Simulation summary

According to r2SCAN meta-GGA, monoclinic Na3ScPu2S6 in C2/m, No. 12 has an electrons per atom (filled shells, Sc 3d) of 1.5, an electrons per atom (filled shells, Pu 6d) of 2.0, an electrons per atom (filled shells, Pu 5f) of 5.3, a band centre from the valence band top (filled shells, Pu 5f) of -0.61 eV, an electrons per atom (filled shells, S 3p) of 4.8 and a band centre from the valence band top (filled shells, S 3p) of -2.91 eV.
At the r²SCAN+rVV10 level, skippenite (Bi2TeSe2) shows an electrons per atom (filled shells, Bi 6s) of 2.0, a band centre from the valence band top (filled shells, Bi 6s) of -10.53 eV, an electrons per atom (filled shells, Bi 6p) of 2.4, an electrons per atom (filled shells, Te 5s) of 1.8, a band centre from the valence band top (filled shells, Te 5s) of -10.61 eV and an electrons per atom (filled shells, Te 5p) of 4.5.
At the r2SCAN meta-GGA level, rhombohedral Lu6IrO12 in R-3, No. 148 shows an electrons per atom (filled shells, Lu 5d) of 1.2, a band centre from the valence band top (filled shells, Lu 5d) of -2.87 eV, an electrons per atom (filled shells, Lu 4f) of 14, a band centre from the valence band top (filled shells, Lu 4f) of -1.84 eV, an electrons per atom (filled shells, Ir 5d) of 6.0 and a band centre from the valence band top (filled shells, Ir 5d) of -4.87 eV.
At the r2SCAN meta-GGA level, cubic Ti4Fe7Ge6 in Im-3m, No. 229 shows an electrons per atom (filled shells, Ti 3d) of 3.0, a band centre from the Fermi level (filled shells, Ti 3d) of -1.98 eV, an electrons per atom (filled shells, Fe 3d) of 6.8, a band centre from the Fermi level (filled shells, Fe 3d) of -2.45 eV, an electrons per atom (filled shells, Ge 4s) of 1.4 and a band centre from the Fermi level (filled shells, Ge 4s) of -9.40 eV.
According to r2SCAN meta-GGA, MoMnGa in I4mm has an electrons per atom (filled shells, Mo 4d) of 5.5, a band centre from the Fermi level (filled shells, Mo 4d) of -2.41 eV, an electrons per atom (filled shells, Mn 3d) of 5.7, a band centre from the Fermi level (filled shells, Mn 3d) of -2.78 eV, an electrons per atom (filled shells, Ga 4s) of 1.1 and a band centre from the Fermi level (filled shells, Ga 4s) of -7.48 eV.
At the r2SCAN meta-GGA level, Cs2AgHgF6 in I4/mmm shows an electrons per atom (filled shells, F 2p) of 5.7 and a band centre from the valence band top (filled shells, F 2p) of -3.10 eV.
At the r2SCAN meta-GGA level, monoclinic CdAl2TeO6 in C2/c, No. 15 shows an electrons per atom (filled shells, Te 5p) of 1.8, a band centre from the valence band top (filled shells, Te 5p) of -4.65 eV, an electrons per atom (filled shells, O 2p) of 5.2 and a band centre from the valence band top (filled shells, O 2p) of -2.76 eV.
According to r2SCAN meta-GGA, trigonal ScNb3Sn2C2 in P3m1, No. 156 has an electrons per atom (filled shells, Sn 5p) of 2.7, a band centre from the Fermi level (filled shells, Sn 5p) of -3.48 eV, an electrons per atom (filled shells, C 2p) of 3.2 and a band centre from the Fermi level (filled shells, C 2p) of -4.17 eV.